Calculated properties

formula & symmetry & case & method & remark & largest spin moment on one atom [μB] \\
\hline
Fe3Nb3SO11 & #1 & large pair separation & r²SCAN & not the ground state & 4.110 \\